First-principles data

- melt-quenched amorphous Ge18As30Te52 (at.%): DFT (r2SCAN) (remark: a learned potential made the glass) dielectric constant κ (static) 19.9
- melt-quenched amorphous Ge35Te15Se50 (at.%): r²SCAN with HSE06's shift (remark: a learned potential made the glass; this method failed a lab check: Tauc gap, between like materials) calculated band gap energy by the Tauc method 0.997 eV
- melt-quenched amorphous Si0.95Mg0.05O1.52N0.29: r²SCAN+rVV10 (remark: a learned potential made the glass) density 2.406 g/cm³, modulus of elasticity 88.1 GPa, average cation coordination number 4.00, average bond distance 1.671 Å, formation energy relative to the pure elements -2.60 eV atom⁻¹
- melt-quenched amorphous Se50Te40Ag10: r²SCAN+rVV10 (remark: a learned potential made the glass) density 5.601 g/cm³, modulus of elasticity 22.3 GPa, ⟨CN⟩ 2.71, average bond distance 2.664 Å, formation energy relative to the pure elements 0.0777 eV atom⁻¹